Simulation summary

crystal; case; theory; remark; result
outward transport of oxygen atoms at the NiSi2 (111) facet terminated by silicon; 2.0 O atoms/nm², from the most stable subsurface site within 2.58 Å of the surface to the most stable surface site; BEEF-vdW on rescaled rev-vdW-DF2 geometries; not checked against measurements; overall classical barrier height (ZPE excluded) 0.97 eV
Nb(110) with 0.8×10¹⁴ Cl/cm² on its terrace; etch step *NbCl3 + *Cl → NbCl4(g) (the Nb is an adatom, and takes Cl from the terrace), A = 1.23 nm² per surface cell; rev-vdW-DF2//r2SCAN+rVV10; "not checked against measurements; a higher saddle may lie on the way; the open-shell product is less sure"; overall activation barrier including product desorption (maximum energy increase from any state to a subsequent one) 5.71 eV